{"compound": "Ba2AuO3", "space_group": "Cmcm", "method": "r²SCAN", "B/G": 2.23, "longitudinal wave speed cL [km s⁻¹]": 4.00, "shear-wave speed cs [km s⁻¹]": 2.12, "vm [km s⁻¹]": 2.37, "Debye temperature TD [K]": 266, "minimum lattice contribution to the thermal conductivity [W/m·K]": 0.65}
{"compound": "Tb4PdGa12", "space_group": "Im-3m", "method": "r²SCAN", "remark": "metallic, and in good metals electrons carry most of the heat", "B/G": 1.45, "longitudinal wave speed cL [km s⁻¹]": 4.48, "shear-wave speed cs [km s⁻¹]": 2.69, "vm [km s⁻¹]": 2.97, "Debye temperature TD [K]": 334, "minimum lattice contribution to the thermal conductivity [W/m·K]": 0.78}